First-principles data

DFT-PBEsol run on Zn2GaAl3O8 [R-3m], +1.2% biaxial strain in the (0001) plane finished: lowest optical phonon at the zone centre (negative if imaginary) = 174.9 cm⁻¹, mean lattice thermal conductivity at 300 K = 21.70 W/(m K), lattice thermal conductivity across the c axis at 300 K = 21.12 W/(m K), lattice thermal conductivity along the c axis at 300 K = 22.85 W/(m K), mean lattice thermal conductivity at 300 K with a single isotope of each element = 22.16 W/(m K)
DFT-r2SCAN run on CaLu2Au3 [No. 123] finished: density = 12.21 g/cm³, mean distance to the nearest neighbour = 3.013 Å, lattice constant a = 3.542 Å, lattice constant c = 10.63 Å, mean distance from the Lu site to its 8 nearest neighbours = 3.002 Å
DFT-r2SCAN run on MgYAuGa [No. 216] finished: phonon-limited resistivity at 300 K = 15.6 μΩ cm
MACE-MPA-0 (machine-learned potential) run on Ag3Pt5 [No. 38] finished: bulk modulus = 151 GPa